DFT results

With r2SCAN+rVV10, we obtain for the reaction Si2Cl6 → SiCl3* + SiCl3* (dissociative adsorption; SiCl3 = trichlorosilyl) on (2×2)-O/Ru(0001) with 1/4 ML of O at hcp sites (1.01 nm² cell) a ZPE(product) − ZPE(separated reactants) of 0.04 eV.